How well do first-principles methods describe hexagonal RbMnCl3?

Néel temperature
- calculated, r²SCAN+U+rVV10: 86 K
- experiment: 95 K (hexagonal, hexagonal BaTiO3 type, single crystal, magnetic susceptibility)
- experiment: 92 K

Formation energy
- calculated, r²SCAN+U: -1.923 eV/atom
- calculated, r²SCAN+U+rVV10: -1.933 eV/atom
- calculated, r²SCAN+rVV10: -1.983 eV/atom
- experiment: -224.7 kcal/mol, or -1.949 eV/atom (formation enthalpy, hexagonal, hexagonal BaTiO3 type, 298 K, solution calorimetry)

Curie-Weiss temperature
- calculated, r²SCAN+U+rVV10: -159 K
- experiment: -204 K (hexagonal)
- experiment: -210 K

Density
- calculated, r²SCAN+rVV10: 3.24 g/cm³
- calculated, r²SCAN+U+rVV10: 3.16 g/cm³
- calculated, r²SCAN+U: 3.08 g/cm³
- experiment: 3.11 g/cm³ (hexagonal, single crystal)
- experiment: 3.09 g/cm³ (hexagonal, hexagonal BaTiO3 type, pycnometry)